{"compound": "InSrBa₂", "space_group": "P4mm", "method": "PBEsol", "bulk modulus B0 [GPa]": 14}
{"compound": "ordered Hf₀.₂₅Ti₀.₇₅S₀.₇₅Se₁.₂₅", "space_group": "P3m1", "method": "rVV10", "bulk modulus B0 [GPa]": 38}
{"compound": "PdNiCo₂Zr₈", "space_group": "P422", "method": "PET-OMat-S (machine-learned potential)", "bulk modulus B0 [GPa]": 111}
{"compound": "CuK₄TlO₂S", "space_group": "P4/mmm", "method": "HISS+SOC", "bulk modulus B0 [GPa]": 30}
{"compound": "Y₂MgB₆", "space_group": "P6/mmm", "method": "HSE06", "bulk modulus B0 [GPa]": 165}
{"compound": "GaCd₂NaSeS₃", "space_group": "Cm", "method": "PET-MAD-S 1.6 (machine-learned potential)", "bulk modulus B0 [GPa]": 47}
{"compound": "Al3Ge", "space_group": "Pm-3m", "method": "PBEsol", "bulk modulus B0 [GPa]": 77}
{"compound": "Na₅NCl₂", "space_group": "R3̄m", "method": "PBEsol", "bulk modulus B0 [GPa]": 24}
{"compound": "ordered Sr₀.₅Ca₁.₅Zn", "space_group": "P4/mmm", "method": "PET-OMAD-S (machine-learned potential)", "bulk modulus B0 [GPa]": 24}
{"compound": "WHgZnO₄", "space_group": "Cc", "method": "PBEsol", "bulk modulus B0 [GPa]": 65}
{"compound": "PbHg3S2Te2", "space_group": "Amm2", "method": "PBEsol", "bulk modulus B0 [GPa]": 43}
{"compound": "InHg₂AgSe₂S₂", "space_group": "Fmm2", "method": "PBEsol", "bulk modulus B0 [GPa]": 57}